Computed values

| Crystal | Space group | Case | Theory | Result |
|---|---|---|---|---|
| LaMn2SiN | Cmcm, #63 | - | r2SCAN | largest atom-resolved magnetic moment 2.96 μB; μ_0M_s 0.00 T; energy of the lowest non-ferromagnetic order relative to the ferromagnetic state -189 meV per magnetic atom |
| Sb2AsBr2 | C2/m | - | r²SCAN+rVV10 | theoretical Eg^dir 0.65 eV |
| Ba2BiF | I-42d, #122 | - | r2SCAN | magnetization M 0.0 μ_B/atom |
| Ca2PtRhO6 | C2/m, #12 | - | r2SCAN | current spin polarization along the optimal direction 0.0 %; maximal altermagnetic spin-splitting energy 0.00 eV; mean altermagnetic band splitting 0.000 eV |
| RbLiLa2S4 | R-3m, #166 | - | r²SCAN+rVV10 | magnetization M 0.0 μ_B/atom |
| TiSnS3 | Pnma, #62 | - | HSE06 | theoretical Eg^dir 0.92 eV |
| Pa2Ru3Si | R-3m, #166 | temperature: 1600 | PET-OMat | linear thermal expansivity α averaged over 300–1600 K in MD with a foundation potential 10.7 ppm/K; thermal expansion anisotropy (max − min over the cell axes) from 300 K to 1600 K in MD with a universal interatomic potential 13.0 ppm/K |
| SrSn | Cmcm | (010) surface | PBE | work function Φ 2.2 eV |
| LiMn2CuAs2 | P4/nmm, #129 | - | r2SCAN | formation energy per atom -0.5 eV per atom |
| LuOCl | Amm2 | - | DD-r²SCANH with spin-orbit coupling | energy by which the lowest direct gap exceeds the band gap with the DD-r2SCANH functional 0.00 eV |
| KBaMn4P4 | P4/mmm, #123 | double counting: fixed, kelvin: 600 | PBEsol+DMFT at 600 K with a fixed double counting | relative DMFT spectral weight of the magnetic ions at the poorer gap edge (taken as 0 for no gap or a gap set by a wide band) 0.0 % |
| CsAlH2 | Cmcm, #63 | - | r2SCAN | formation energy per atom -0.3 eV per atom |